Computed values

Hf2NbGa (P4/mmm), (1 1 0) face, 9.7 Å film by DFT (PBEsol) -> density of states within about 0.2 eV of the Fermi energy 1.187 states/eV per atom
Ti2ZrMoC4 (R3m), substitutional Lu on the Zr site, 1 in 4 by AM05 (remark: doubtful: it includes the strain energy of another functional's geometry) -> substitutional energy 0.94 eV